PBE+U run on Gd10Os3Ru3Zn4 in R3 finished: unit cell dimension a = 13.70 angstrom, c-axis lattice parameter = 8.421 angstrom
r2SCAN run on ordered In0.5Ga0.5Te0.5Se0.5 in Ima2 finished: unit cell dimension a = 6.520 angstrom, b-axis length = 8.401 angstrom, c-axis lattice parameter = 8.360 angstrom, D_calc = 5.673 g/cm³, average nearest-neighbor distance = 2.694 angstrom
PBEsol run on YSc3O6 in R3 finished: unit cell dimension a = 5.480 angstrom, c-axis lattice parameter = 14.45 angstrom, D_calc = 4.240 g/cm³, average nearest-neighbor distance = 2.096 angstrom, minimum distance from Y to its nearest neighbors = 2.176 angstrom, maximum distance from Y to its first-shell neighbors = 2.426 angstrom
LDA run on Co2Ni2Cu in R3m finished: unit cell dimension a = 2.425 angstrom, c-axis lattice parameter = 29.98 angstrom, D_calc = 9.750 g/cm³, average nearest-neighbor distance = 2.412 angstrom, minimum distance from Cu to its nearest neighbors = 2.425 angstrom, maximum distance from Cu to its first-shell neighbors = 2.484 angstrom